Simulation summary

Within r2SCAN on r2SCAN+rVV10 geometries, a surface Rh atom (bonded to 9 Rh, and to W of the adsorbate; level with the adsorbate-free surface's top heavy atom) beside intact adsorbed WOCl4 on adsorbate-free Rh(111) (adsorption density 1.01 nm⁻²) (remark: partly dissociated, with a bond stretched by over 18%; at best metastable, as a reacted form is lower) is found to have a Bader atomic charge q(Rh) in the electronic ground state of -0.14 e and a net Bader charge of the core-ionized rhodium atom, core-hole charge included of -0.23 e.